{"formula": "hexagonal MoO₃", "sg": "P-62m", "case": "gap: G0W0", "xc": "the Bethe-Salpeter equation (on r²SCAN's bands)", "binding energy of the lowest singlet exciton by the Bethe-Salpeter equation [eV]": 0.547, "height of the first bright exciton above the lowest singlet [meV]": 189, "separation of the lowest singlet from the first that isn't dark [meV]": 189, "total oscillator strength of the first bright exciton [per nm³]": 0.62, "best-polarised oscillator strength of the first bright exciton [per nm³]": 1.9, "height of the lowest singlet exciton above the lowest triplet [meV]": 326.8}
{"formula": "triclinic Ba₂SrCaIn₂Sb₂O₁₂", "sg": "P1", "case": "wavelength: 266, thickness: 1200, diameter: 40, bias: 3, gap: HSE06, bands: semilocal", "xc": "AMSET (on r²SCAN's bands)", "mobility of electrons in the photodiode [cm²/(V s)]": 64.1, "mobility of holes in the photodiode [cm²/(V s)]": 3.1}